TiNbRu4Al2 [R-3m, rhombohedral] / PBE / elastic constant C33 357.3 GPa / elastic constant C44 102.7 GPa